First-principles data

Crystal  System  Functional  Remark  Mean harmonic wavenumber weighted by IR intensity [1/cm]
α-cristobalite SiO2(101) surface with 4.9 single silanol groups per nm²  band of the antisymmetric C-H stretch of CH3 bonded to Si (6 modes per cell) at the reacting site after the step Hf-O-H* + SiMe3(NMe2) → Hf-O-SiMe3* + HNMe2 (earlier: HfCl4 binds at O-H and loses Cl as HCl, then H2O replaces the grafted group's Cl with OH, releasing HCl (three times)), 1.6 nm² surface cell  rev-vdW-DF2  such values missed their lab check in r2SCAN+rVV10; another conformer than in r2SCAN+rVV10; the product may have lower forms  3010